Formula	Case	Functional	Remark	Mean initial-state 1s binding energy of the 42 Zn atoms bound to 4 O minus that of all Zn atoms [eV]	Mean initial-state 1s binding energy of the 4 Zn atoms bound to 5 O minus that of all Zn atoms [eV]
amorphous GaZnO_x (Ga/Zn = 1/2)	48 Zn atoms, quenched structure 6, no defects	r2SCAN meta-GGA	not checked against measurements; a learned potential made the glass	0.00	-0.29